Calculated properties

Compound & Case & Method & Remark & Result \\
\hline
H interstitial in an amorphous In-Y mixed oxide (In:Y = 5:1 by moles of metal) & Fermi energy at E$_{C}$, chemical potential set by ½H$_{2}$ & DD-PBE0 & a learned potential made the glass; not checked against measurements; some of its traps are shallow in r2SCAN, and may ionise in a larger cell & standard deviation of the formation energy over sites, charge state -1 0.32 eV \\
O_i in a-In-Ga-Zn-O (In:Ga:Zn = 1:1:4) & Fermi energy at E$_{C}$, chemical potential set by ½O$_{2}$ & HISS & a learned potential made the glass; not checked against measurements, and a related check on crystals missed & standard deviation of the formation energy over sites, charge state -2 0.39 eV \\
H interstitial in an amorphous In-Si mixed oxide (In:Si = 5:1 by moles of metal) & Fermi energy at E$_{C}$, chemical potential set by ½H$_{2}$ & HSE06 (relaxed in HSE06) & a learned potential made the glass; not checked against measurements; some of its traps are shallow in r2SCAN, and may ionise in a larger cell & standard deviation of the formation energy over sites, charge state -1 0.44 eV \\
Cl_i in a-In-Ga-Zn-O (In:Ga:Zn = 5:1:6) & Fermi energy at E$_{C}$, chemical potential set by ½Cl$_{2}$ & r2SCAN & a learned potential made the glass; not checked against measurements & standard deviation of the formation energy over sites, charge state -1 0.34 eV \\